Computed values

NbS3-I, evaluated at temperature T = 300 K by r2SCAN+rVV10 => median phonon group velocity (heat-carrying modes, κ_max direction) 2.8 km s⁻¹, median relaxation time of heat-carrying phonons along the highest-κ direction 17 ps
Sb2ScZr3 (I4mm, No. 107), evaluated at temperature T = 300 K by DFT-r2SCAN => median phonon group velocity (heat-carrying modes, κ_max direction) 1.8 km s⁻¹, median relaxation time of heat-carrying phonons along the highest-κ direction 9.0 ps
Ba2S5ScY (Cmc21, No. 36), evaluated at temperature T = 600 K by r2SCAN+rVV10 => median phonon group velocity (heat-carrying modes, minimum-κ direction) 1.8 km s⁻¹, median lifetime of heat-carrying phonons along the direction of lowest thermal conductivity 6.4 ps
AlGaO2 (R-3m, No. 166), evaluated at temperature T = 600 K by DFT-r2SCAN (remark: These force constants put the top of the spectrum at 736 cm⁻¹, where frozen waves give 822, so the fit is doubtful) => median phonon group velocity (heat-carrying modes, κ_max direction) 4.0 km s⁻¹, median relaxation time of heat-carrying phonons along the highest-κ direction 2.3 ps
C54 TiGe2 (Fddd), at 600 K by DFT-r2SCAN => median phonon group velocity (heat-carrying modes, κ_max direction) 2.2 km s⁻¹, median relaxation time of heat-carrying phonons along the highest-κ direction 3.8 ps
GeP2Se6 (R3, No. 146), evaluated at temperature T = 300 K by r2SCAN+rVV10 => median phonon group velocity (heat-carrying modes, κ_max direction) 1.8 km s⁻¹, median relaxation time of heat-carrying phonons along the highest-κ direction 18 ps
CaLuO(BO3) (Pnma), at 600 K by DFT-r2SCAN => median phonon group velocity (heat-carrying modes, κ_max direction) 2.4 km s⁻¹, median relaxation time of heat-carrying phonons along the highest-κ direction 1.2 ps
Ni2Se4W (I-42m, No. 121), evaluated at temperature T = 300 K by r2SCAN+rVV10 => median phonon group velocity (heat-carrying modes, κ_max direction) 1.2 km s⁻¹, median relaxation time of heat-carrying phonons along the highest-κ direction 16 ps